Simulation summary

DFT (r2SCAN) predicts that CoZn2Si (P6_3/mmc, No. 194) has a Fermi-level DOS projected onto Co 3d orbitals (per eV per Co atom) of 0.43, a Fermi-level DOS projected onto Zn 3d orbitals (per eV per Zn atom) of 0.010 and a Fermi-level DOS projected onto Si 3p orbitals (per eV per Si atom) of 0.28.